First-principles data

[PBEsol] β-Si₃N₄(0001) with NH₂ and NH coverages of 6.0 and 6.0 nm⁻², band of the bend of NH bonded to two Si (the 2nd highest in wavenumber of 4 such; one mode per cell) at the reacting site after the step N-H* + SiCl4 → N-SiCl3* + HCl, simulation cell of 1.5 nm² (remark: not checked against measurements; the product may have lower forms): per-cell infrared absorption intensity for light polarized normal to the surface = 0.2 km/mol
[PBEsol] α-cristobalite SiO₂(101) with a single-silanol density of 4.9 nm⁻², band of the O-H stretch of weakly hydrogen-bonded OH bonded to Si (3 modes per cell) at the reacting site before the step O-HfBr3* + H2O → O-HfBr2(OH)* + HBr (earlier: HfBr4 binds at O-H and loses Br as HBr), simulation cell of 1.6 nm² (remark: not checked against measurements; rough, from few k-points): in-plane infrared intensity Ix + Iy per cell = 1200 km/mol